## CaNbNO2 (P4mm)
DFT-PBEsol results
ΔH_f: -2.35 eV atom⁻¹

## InGaAl2N4 (Pmm2)
DFT-PBEsol results
ΔH_f: -0.83 eV atom⁻¹

## CdHg2Zn2Se5 (I-4m2)
rVV10 results
ΔH_f: -0.42 eV atom⁻¹

## TiNi2 (Cmcm)
DFT (LDA) results
remark: doubtful: it includes the strain energy of another functional's geometry
ΔH_f: -0.44 eV atom⁻¹

## CrSi2-type TaGe2
DFT-HSE06 results
remark: doubtful: it includes the strain energy of another functional's geometry
ΔH_f: -0.28 eV atom⁻¹

## Cd4SeTe3 (Cmmm)
DFT-r2SCAN results
ΔH_f: -0.44 eV atom⁻¹

## Zr2MoC2N (P-3m1)
DFT-PBEsol results
ΔH_f: -0.99 eV atom⁻¹

## CrIr2 (C2/m)
DFT-HSE06 results
ΔH_f: -0.06 eV atom⁻¹

## Nb2CdCl6 (C2/m)
DFT (LDA) results
remark: doubtful: it includes the strain energy of another functional's geometry
ΔH_f: -1.26 eV atom⁻¹

## Ag2GeS2Se (Cmc21)
DFT-PBEsol results
ΔH_f: -0.21 eV atom⁻¹

## Fe3PdP (Pm-3m)
PET-OMat-S (machine-learned potential) results
ΔH_f: 0.29 eV atom⁻¹

## Ag2CdGeTe2Se2 (C2)
MACE-MPA-0 (machine-learned potential) results
ΔH_f: -0.27 eV atom⁻¹